Computed values

DD-RSH-CAM run on monoclinic ordered In₀.₁₂₅Al₀.₈₇₅N (space group Cm, no. 8), point defect Cd_Al, ordered compound, not a random alloy, Wyckoff site 2a, 4 × N at d_avg = 1.91 Å finished: d_min(Cd–N), q = +1 = 2.10 Å, off-center distance of the Cd dopant, charge state +1 = 0.13 Å, d_min(Cd–N), q = 0 = 2.15 Å, off-center distance of the Cd dopant, charge state 0 = 0.09 Å, d_min(Cd–N), q = -1 = 2.18 Å, off-center distance of the Cd dopant, charge state -1 = 0.03 Å
DD-RSH-CAM run on monoclinic ordered Ga₀.₁₂₅Al₀.₈₇₅N (space group Cm, no. 8), point defect Cd_Al, ordered compound, not a random alloy, Wyckoff site 2a, 4 × N at d_avg = 1.90 Å finished: d_min(Cd–N), q = +1 = 2.09 Å, off-center distance of the Cd dopant, charge state +1 = 0.09 Å, d_min(Cd–N), q = 0 = 2.13 Å, off-center distance of the Cd dopant, charge state 0 = 0.09 Å, d_min(Cd–N), q = -1 = 2.16 Å, off-center distance of the Cd dopant, charge state -1 = 0.02 Å